Simulation summary

PBEsol+DMFT run on CoRuZrHf [No. 216] finished: largest lasting moment of a d shell in the paramagnet = 0.645 μB, largest instantaneous moment of a d shell = 1.521 μB, mass enhancement of the quasiparticles = 1.892
r2SCAN+rVV10 run on ZrMo2SnSe8 [P2/m], at 1 GPa finished: calculated band gap = 0.00 eV